formula & case & functional & remark & thermodynamically stable charge state with the Fermi level at the Si valence band maximum [e] & q at E_F = E_CBM of Si [e] \\
\hline
a Si dangling bond (backed by two Si and one O) near the interface of SiO2 on Si(001) & 1.3 Å into the Si from interface 1 & TASK & one site in one model; shallow levels aren't counted & 0.00 & -1 \\
vacant O site near the interface of the HfO2/SiO2 stack on the (001) face of Si & 2.7 Å deep in amorphous HfO2 from its first interface with SiO2, interface 2, site bonded to 3 Hf & HISS & one site in one model; shallow levels aren't counted; a lower structure may be missing & 2 & 0.00 \\